Simulation summary

With r2SCAN meta-GGA, we obtain for HfZrSi in P-62m a λ_dip (reflectance) of 420 nm and a reflectance R(λ_dip) of 35 %.
Calculations on Ca₂Cu₄AlGe₃ in P4̄m2 with r2SCAN meta-GGA yield a λ_dip (reflectance) of 460 nm and a reflectance R(λ_dip) of 37 %.
With r2SCAN meta-GGA, we obtain for BaSrAuGe₃ in Fmmm a λ_dip (reflectance) of 420 nm and a reflectance R(λ_dip) of 39 %.
With r2SCAN+rVV10, we obtain for Ca₂Os₂I in P6₃/mmc a λ_dip (reflectance) of 460 nm and a reflectance R(λ_dip) of 25 %.
Calculations on Ba₂Ag₄Zn₃Ga in P4̄m2 with r2SCAN meta-GGA yield a λ_dip (reflectance) of 650 nm and a reflectance R(λ_dip) of 69 %.
With r2SCAN meta-GGA, we obtain for Hf₃NbB₄ in Amm2 a λ_dip (reflectance) of 420 nm and a reflectance R(λ_dip) of 39 %.
Calculations on Ca6Mg5Zn in Cmmm with r2SCAN meta-GGA yield a λ_dip (reflectance) of 630 nm and a reflectance R(λ_dip) of 58 %.
With r2SCAN meta-GGA, we obtain for La₂MgRh₃As₄ in P4̄m2 a λ_dip (reflectance) of 580 nm and a reflectance R(λ_dip) of 38 %.
Calculations on Sc5PdCu4 in P4/mmm with r2SCAN meta-GGA yield a λ_dip (reflectance) of 460 nm and a reflectance R(λ_dip) of 26 %.
With r2SCAN meta-GGA, we obtain for Ca2InGa in P4/mmm a λ_dip (reflectance) of 480 nm and a reflectance R(λ_dip) of 47 %.
Calculations on BaAc2Mn2O7 in I4/mmm with r2SCAN+U yield a λ_dip (reflectance) of 600 nm and a reflectance R(λ_dip) of 8 %.
With r2SCAN meta-GGA, we obtain for NiZnGa in Amm2 a λ_dip (reflectance) of 400 nm and a reflectance R(λ_dip) of 39 %.
Calculations on Ti₄NiSi in P4/mcc with r2SCAN meta-GGA yield a λ_dip (reflectance) of 510 nm and a reflectance R(λ_dip) of 48 %.
With r2SCAN meta-GGA, we obtain for Zr4AuGeC2 in P-6m2 a λ_dip (reflectance) of 650 nm and a reflectance R(λ_dip) of 41 %.
Calculations on Sr2Pt4AuSi3 in P-4m2 with r2SCAN meta-GGA yield a λ_dip (reflectance) of 520 nm and a reflectance R(λ_dip) of 46 %.
With r2SCAN meta-GGA, we obtain for Mg₃AuZn in Imma a λ_dip (reflectance) of 610 nm and a reflectance R(λ_dip) of 70 %.
With r2SCAN meta-GGA, we obtain for LaPd4Ag in F-43m a λ_dip (reflectance) of 600 nm and a reflectance R(λ_dip) of 48 %.
Calculations on Y₄SbTe₃ in I4/mmm with r2SCAN+rVV10 yield a λ_dip (reflectance) of 660 nm and a reflectance R(λ_dip) of 14 %.
Calculations on SrLa₄Y₃Se₈ in R3̄m with r2SCAN+rVV10 yield a λ_dip (reflectance) of 420 nm and a reflectance R(λ_dip) of 6 %.
With r2SCAN meta-GGA, we obtain for NdRuGe in P4/nmm a λ_dip (reflectance) of 420 nm and a reflectance R(λ_dip) of 39 %.
Calculations on La4Rh2Au in I-42d with r2SCAN meta-GGA yield a λ_dip (reflectance) of 540 nm and a reflectance R(λ_dip) of 49 %.
Calculations on ZrCuZnSn in Pmmm with r2SCAN meta-GGA yield a λ_dip (reflectance) of 670 nm and a reflectance R(λ_dip) of 45 %.
With r2SCAN meta-GGA, we obtain for AgGa₃ in Pm3̄m a λ_dip (reflectance) of 630 nm and a reflectance R(λ_dip) of 81 %.
With r2SCAN meta-GGA, we obtain for lautite (CuAsS) a λ_dip (reflectance) of 720 nm and a reflectance R(λ_dip) of 34 %.